First-principles data

Task: estimate the optB88-vdW//rev-vdW-DF2 result for AlF overlayer on Rh(111) (1.01 nm² cell) (remark: not checked against measurements; lies above a mixture of thinner and denser layers in rev-vdW-DF2).
Answer: mean adsorption energy (per adsorbate, negative for favorable adsorption) at a surface density of 4.0 nm⁻² -3.41 eV, mean adsorption energy (per adsorbate, negative for favorable adsorption) at a surface density of 6.0 nm⁻² -3.36 eV and mean adsorption energy (per adsorbate, negative for favorable adsorption) at a surface density of 9.9 nm⁻² -3.38 eV

Task: estimate the a collision-limit estimate on CCSD(T)//PBE0-D3(BJ) result for the gas-phase reaction NbCl5 → NbCl4 + Cl (remark: not checked against measurements).
Answer: log10 of the upper-bound first-order rate constant (s⁻¹) in the high-pressure limit at 200 °C -12.7, log10 of the upper-bound first-order rate constant (s⁻¹) in the high-pressure limit at 300 °C -7.5 and log10 of the upper-bound first-order rate constant (s⁻¹) in the high-pressure limit at 400 °C -3.8

Q: What does ωB97M-V//ωB97X-D3(BJ) give for the gas-phase dissociation VOBr2⁺ → VOBr⁺ + Br (remark: not checked against measurements; unsure, as CCSD(T) disagrees)?
A: The energy change on dissociation at 0 K is 2.10 eV.

Q: What does HSE06 (partly with r²SCAN force constants) + T-matrix and Boltzmann transport give for an As-for-Si substitution in β-Si3N4 (charge -1, As relaxed off the site, like an interstitial beside a vacancy, no free-carrier scattering, 1e20 defects/cm³, averaged over directions) (remark: the same calculation in r2SCAN missed its lab check on dopants that give free carriers; the defect's scattering is probably a little low; may not be converged in the phonon mesh; this method makes the pure crystal's conductivity far too high)?
A: The LTC at 300 K with the defect modelled solely by changes in interatomic force constants is 106 W/m·K.

Task: estimate the r²SCAN+rVV10 result for TiI4 adsorbed on hydroxylated monoclinic HfO2(-111), with 2.3 terminal OH and 2.3 bridging OH per nm² (coverage 0.76 per nm², intact) (remark: not checked against measurements; a bond of the surface opens).
Answer: adsorption energy, negative when adsorption is favourable -2.54 eV

Q: What does RPBE at r²SCAN's lattice give for C on Si's site next to Sb on Si's site in diamond cubic Si (space group Fd-3m) (charge 0, C3v symmetry)?
A: The average distance between the defect C and its 3 neighbouring Si atoms in a supercell of 64 lattice sites sampled at a single k-point is 1.973 Å.

Task: estimate the B3LYP-D4/C-PCM result for the aqueous cleavage of the Hf-O bond of Hf(OH)3-OTi(OH)3 (a cluster model of doped or mixed HfO2) by water (3 further explicit waters, in pure water, hydrolysis) (remark: this method missed its lab check; the metal has fewer neighbors than in many solids, so may react far more easily than its film; the metal may hold too few waters; ωB97M-V's barriers on metals are below measured ones; forms with a further bridge, which can be much lower, were left out).
Answer: free energy rise between the two structures that determine the ωB97M-V barrier (25 °C) 66.9 kJ/mol

Task: estimate the r²SCAN with semicore states result for an O atom (bonded to 2 In and 1 Ga at 1.83 to 2.18 Å) in non-crystalline In-Ga oxide of metal composition In:Ga = 3:1 (defect-free, quenched sample 3) (remark: such values missed their lab check; a learned potential made the glass).
Answer: electric quadrupole coupling constant C_Q of the O-17 nucleus 6.22 MHz

Task: estimate the r2SCAN meta-GGA result for an O atom (bonded to 1 In and 2 Ga; 3.77 Å from the defect) at interstitial H (charge +1; as a hydroxyl; nearest metals Ga at 2.4 Å, In at 2.6 Å, In at 2.6 Å, In at 2.9 Å and In at 3.2 Å) in amorphous In-Ga oxide (In:Ga = 1:1) (remark: not checked against measurements; a learned potential made the glass; without the cell's charged background, about 0.2 eV higher per unit of positive charge; with the core hole its sign may differ).
Answer: O 1s binding energy shift without final-state effects, relative to the O average in the defect-free film 0.08 eV and initial-state chemical shift of the O 1s XPS binding energy from the same atom's defect-free value 0.07 eV

Task: estimate the DFT (PBEsol) result for perovskite SrTiO3 with 1 Ga_Ti and 1 Ta_Ti substitutions in 8 formula units (lowest arrangement found, stress-free, space group R3, pseudocubic axes a ≤ b ≤ c) (remark: not checked against measurements; functionals disagree on whether it's polar; omits the quantum motion that keeps real SrTiO3 non-polar; includes local shifts around the defects).
Answer: site-averaged Ti polar displacement δ_a 0.041 Å, mean polar off-centring of titanium along the b axis 0.041 Å and mean polar off-centring of titanium along the c axis 0.041 Å

Task: estimate the rev-vdW-DF2 result for a bilayer of H-WSTe (Te-W-S from the bottom) on MoSe2 sliding from AbA BaB to AbA CbC stacking (sites lettered from the bottom, anions in capitals, strained to a common lattice) (remark: not checked against measurements; sensitive to the choice of valence shells).
Answer: interlayer binding energy (BE) for the stacking sequence AbA BaB 24.56 meV/Å², activation barrier E_a for lateral sliding from the AbA BaB stacking order 42.23 meV per unit cell, area-normalized sliding barrier from the AbA BaB state 4.424 meV/Å², sliding barrier height (initial stacking AbA CbC) 1.16 meV per unit cell and ideal interlayer shear strength for sliding from AbA BaB stacking 823 MPa

Task: estimate the r2SCAN meta-GGA result for an O atom (bonded to 2 Ga and 1 Zn; 3.37 Å from the defect) at interstitial H (charge -1; as H on metal; nearest metals Zn at 1.7 Å, Zn at 1.8 Å, In at 3.1 Å, In at 3.4 Å and Zn at 3.7 Å) in amorphous InGaZnO4 of low density (5.24 g/cm³) (remark: not checked against measurements; a learned potential made the glass; the structure isn't a minimum in HSE06; usually not the lowest form at this charge; includes a lasting rearrangement of the glass; without the cell's charged background, about 0.2 eV higher per unit of positive charge; with the core hole its sign may differ).
Answer: O 1s binding energy shift without final-state effects, relative to the O average in the defect-free film 0.12 eV and initial-state chemical shift of the O 1s XPS binding energy from the same atom's defect-free value 0.31 eV

Q: What does r2SCAN meta-GGA give for nitrogen vacancy near the Si3N4/Si(001) interface (3.2 Å into the amorphous Si3N4 from interface 1, at a site bonded to 3 Si, Fermi level at the VBM of Si, against N2 molecules) (remark: one site in one model; not checked against measurements)?
A: The formation energy, charge state +1 is 2.80 eV and the formation energy, charge state 0 is 3.15 eV.

Q: What does PBE0-D3(BJ) on r²SCAN+rVV10 geometries give for the reaction Si-CH3 + HCl → Si-Cl + CH4 of one molecule with one Si-CH3 bond in p-OSG (SiCOH) with 2 CH3 per 3 Si (cell composition Si27C18O45H54) (at one 1.84 Å bond picked for a low transition state, with the attacked Si bonded to O at 1.61, O at 1.63, O at 1.63 and C at 1.84 Å, and the leaving C to 3 H and 1 Si at angles of 111°, 111° and 112° to the bond) (remark: barely checked against measurements; the glass is a bond-switching model; probably about 0.2 eV too low, to judge by coupled cluster on molecules)?
A: The ΔE‡ (relative to the separated gas molecule and glass) is 1.50 eV and the activation energy E_a from the lowest-energy pre-reaction state at the bond is 1.93 eV.

Q: What does HSE06 hybrid DFT give for a substitutional K dopant in diamond-cubic Ge (space group Fd-3m, #227) (with the pure elements as reservoirs) (remark: an unsure finite-size correction; not converged with the cell's size; not checked against measurements)?
A: The formation energy with the Fermi level at midgap is 3.94 eV, the ground-state defect charge for E_F − E_V = E_g/2 is -1 e, the defect formation energy of the -1 charge state for E_F at the valence band edge is 4.32 eV, the defect formation energy of the -2 charge state for E_F at the valence band edge is 4.86 eV and the defect formation energy of the -3 charge state for E_F at the valence band edge is 5.54 eV.

Q: What does HSE06 on r²SCAN geometries give for an O atom (bonded to 3 In and 1 Zn; 3.09 Å from the defect) at interstitial H (charge -1; as H on metal; nearest metals Zn at 1.6 Å, Zn at 1.7 Å, Ga at 3.1 Å, In at 3.3 Å and In at 3.3 Å) in amorphous phase of In-Ga-Zn-O with 3:1:2 cation stoichiometry (remark: such values missed their lab check; a learned potential made the glass; usually not the lowest form at this charge)?
A: The electric quadrupole coupling constant C_Q of the O-17 nucleus is -1.58 MHz.

Task: estimate the rev-vdW-DF2//r²SCAN+rVV10 result for the reaction TiCl4 → TiCl3* + Cl* at a full inhibitor layer of acetic acid (bound by AcOH → C2H3O2* + ½ H2; 7.6 per nm²), less one molecule per cell, on bare Ru(0001) (1.57 nm² cell) (remark: not checked against measurements; from a constrained structure, not a true saddle; includes a rearrangement of the surface; the top may be a constrained point on the way into the layer).
Answer: ΔE_TS (vs. separated reactants) 0.33 eV and ΔE‡ shift of the TS level by the inhibitor (inhibited − uninhibited, best site on each) 3.10 eV

Q: What does r²SCAN+rVV10 give for Si(nPr)(OMe)3 adsorbed on dried amorphous SiO2, with strained, exposed Si and 1.4 free OH per nm² (coverage 0.69 per nm², intact) (remark: this method missed its lab check; one small patch, and a learned potential made the glass; the surface is metastable, as it has a lower form)?
A: The adsorption energy, negative when adsorption is favourable is -2.10 eV.

Q: What does rev-vdW-DF2 give for AlEt3 adsorbed on Ir(111), with a quarter layer of O in fcc hollows (2×2) (coverage 0.98 per nm², intact) (remark: at best metastable, as a reacted form is lower in r2SCAN+rVV10)?
A: The minimum Al-O distance between adsorbate Al and surface O is 1.88 Å.

Q: What does RPBE give for Sb on Si's site in NiSi (space group Pnma) (remark: not checked against measurements)?
A: The formation energy relative to the most stable Sb site in the extreme Ni-rich limit, where a native defect has zero formation energy is 0.00 eV, the formation energy relative to the most stable Sb site in the extreme Si-rich limit, where a native defect has zero formation energy is 0.00 eV and the E_f − E_f,min for Sb sites at mid-range chemical potentials is 0.00 eV.

Q: What does LDA on r²SCAN+rVV10 geometries give for a free-standing ZrO2 slab (parent phase: polar orthorhombic Pca21, orientation: (011), cation layers: 8) (polar axis c, with 1 × (O replaced by NH) on each face per 38 Å² cell, faces named by its polarization as cut) (remark: not checked against measurements; the film left that phase as it relaxed, and what it became depends on the search)?
A: The slab excess energy over the bulk crystal and isolated NH3 and H2O at 0 K, divided by the combined area of both faces is 1.918 J/m^2 and the formation energy relative to bulk monoclinic P21/c and gas-phase NH3 and H2O at 0 K is 606.1 meV per cation.

Task: estimate the r2SCAN meta-GGA result for F in an interstitial position in 4H-SiC (in the lowest form on its migration path) (remark: a rival form or path lies close; not checked against measurements).
Answer: lowest eigenvalue of the elastic dipole tensor in charge state -1, with the Fermi level at the VBM (positive for lattice expansion) 11.2 eV, elastic dipole tensor, middle principal component, q = -1, E_F at VBM, positive if the defect expands the lattice 11.2 eV and largest principal value of the elastic dipole tensor in charge state -1 with the Fermi level at the VBM (positive for lattice expansion) 16.0 eV

Task: estimate the r2SCAN meta-GGA result for an O atom (bonded to 2 In and 2 Zn; 3.18 Å from the defect) at an O vacancy holding one H (charge -1; as H on metal; the missing O was bonded to 2 In and 2 Ga; nearest metals In at 1.5 Å, Zn at 1.7 Å, In at 2.3 Å, Ga at 2.8 Å and Ga at 3.7 Å) in amorphous In-Ga-Zn oxide (In:Ga:Zn = 4:2:3) (remark: not checked against measurements; a learned potential made the glass; metals trap two of the electrons, and in HSE06 such forms are almost never as stable as charge +1; without the cell's charged background, about 0.2 eV higher per unit of positive charge; with the core hole its sign may differ).
Answer: O 1s binding energy shift without final-state effects, relative to the O average in the defect-free film -0.28 eV and initial-state chemical shift of the O 1s XPS binding energy from the same atom's defect-free value 0.06 eV

Q: What does HSE06 hybrid DFT give for an O atom (bonded to 2 Al at 1.75 to 1.81 Å and 1 Zr at 2.11 Å; 2.2 Å from the defect's centre; 1.2 Å into the amorphous Al2O3 from the interface) at interstitial H (charge -1; 0.1 Å into the amorphous Al2O3 from the interface) in a stack of amorphous Al2O3 capped with amorphous ZrO2 (remark: one small model of the interface)?
A: The ground-state intrinsic atomic orbital (IAO) charge on the oxygen atom is -0.87 e.

Q: What does harmonic transition-state theory on RPBE//rev-vdW-DF2 give for CH2CHCC_ad → CHCHCC_ad + H_ad on PtSi (011) (Si-terminated, axes b < a < c)?
A: The log10 of the reverse rate constant in s⁻¹ at 300 °C, per site at unit coverages is 0.4.

Task: estimate the r²SCAN + T-matrix and Boltzmann transport result for Li on In's site in bixbyite In2O3 (space group Ia-3) (C2-symmetric In site, charge -2, no free-carrier scattering, 1e20 defects/cm³) (remark: this method missed its lab check on dopants that give free carriers; the defect's scattering is probably a little low; the change in the bonds probably reaches beyond the atoms calculated; rough, as an atom is too loosely held to be harmonic).
Answer: mean phonon scattering rate at 0.5 THz due solely to defect-induced IFC changes 0.12 ns⁻¹, mean phonon scattering rate at 1 THz due solely to defect-induced IFC changes 21 ns⁻¹, mean phonon scattering rate at 1.5 THz due solely to defect-induced IFC changes 42 ns⁻¹, mean phonon scattering rate at 2 THz due solely to defect-induced IFC changes 73 ns⁻¹, mean phonon scattering rate at 3 THz due solely to defect-induced IFC changes 45 ns⁻¹ and mean phonon scattering rate at 4 THz due solely to defect-induced IFC changes 78 ns⁻¹

Q: What does ωB97M-V/SMD//B3LYP-D4 give for the Si(NHSiH3)2F-NHSiH3 + N(CH3)4⁺/OH⁻ reaction in water (Si–N cleavage, silicon nitride cluster model) (3 further explicit waters, etchant at 1 mol/L, its parts already together, associative path) (remark: this method missed its lab check)?
A: The Gibbs energy change ΔG for forming the prereaction complex from the separated reactants at 25 °C is 19.0 kJ/mol, the ΔG of TS1 for Si-O bond formation at 25 °C with respect to the separate reactants is 34.9 kJ/mol, the ΔG of the first intermediate (adduct) vs. separated reactants at 25 °C is -22.4 kJ/mol, the Gibbs free energy change from the separated reactants to the second intermediate, an adduct, at 25 °C is 12.4 kJ/mol, the Gibbs energy ΔG at 25 °C of transition state 3 (silicon–nitrogen bond cleavage accompanied by hydrogen transfer) referenced to infinitely separated reactants is 15.6 kJ/mol and the ΔG(separated reactants → product complex) at 25 °C is -37.7 kJ/mol.

Q: What does PBE0-D3(BJ)/SMD//B3LYP-D4 give for the aqueous cleavage of the Si-O bond of SiF2-O in the ring SiF2O(SiH2O)4 (a cluster model of SiO2) by H3PO4 (3 further explicit waters, etchant at 1 mol/L, associative path) (remark: this method missed its lab check)?
A: The Gibbs energy change ΔG for forming the prereaction complex from the separated reactants at 25 °C is 23.4 kJ/mol, the ΔG of TS1 for Si-O bond formation at 25 °C with respect to the separate reactants is 30.5 kJ/mol, the ΔG of the first intermediate (adduct) vs. separated reactants at 25 °C is 18.2 kJ/mol, the Gibbs free energy change from the separated reactants to the second intermediate, an adduct, at 25 °C is 42.5 kJ/mol, the Gibbs free energy change from the isolated reactants to transition state 3 (silicon–oxygen bond scission) at 25 °C is 49.8 kJ/mol and the ΔG(separated reactants → product complex) at 25 °C is 36.2 kJ/mol.

Task: estimate the harmonic transition-state theory on RPBE//rev-vdW-DF2 result for the reaction TiI4* + AlH2* → AlH2I* + TiI3* on Al-terminated γ-TiAl(110) (remark: may include the slab's own magnetism; an adsorbed state has a lower form, perhaps behind a barrier; the path may rise further; only an estimate, as no saddle converged).
Answer: log10 of the forward rate constant in s⁻¹ at 200 °C, per site at unit coverages 11.5, log10 of the forward rate constant in s⁻¹ at 300 °C, per site at unit coverages 11.6 and log10 of the forward rate constant in s⁻¹ at 400 °C, per site at unit coverages 11.7

Q: What does ωB97M(2)//PBE0-D3(BJ) give for the gas-phase reaction Al(NCO)3 → Al(NCO)2 + NCO (remark: not checked against measurements)?
A: The bond dissociation enthalpy at 298 K is 515.7 kJ/mol.

Q: What does transition-state theory on rev-vdW-DF2//r²SCAN+rVV10 give for MoCl5 adsorbed on a full inhibitor layer of acetic acid (bound by AcOH → C2H3O* + O* + ½ H2; 3.9 per nm²), less one molecule per cell, on bare Mo(110) surface (1.54 nm² cell) (remark: not checked against measurements; with estimated vibrations)?
A: The Arrhenius E_a for molecular desorption at 400 °C is 2.96 eV, the log10 of the rate constant for non-dissociative desorption in s⁻¹ at 250 °C is -10.5, the log10 of the rate constant for non-dissociative desorption in s⁻¹ at 400 °C is -4.1 and the log10 of the rate constant for non-dissociative desorption in s⁻¹ at 550 °C is -0.1.

Task: estimate the HSE06 on r²SCAN+rVV10 geometries result for gadolinium-doped Al0.75Sc0.25N, hexagonal BN-like polymorph with planarity enforced, 2.08% cation-site doping (stress-free, one quasi-random Al35Sc12GdN48 cell) (remark: not checked against measurements).
Answer: energy above the wurtzite phase 121.5 meV per formula unit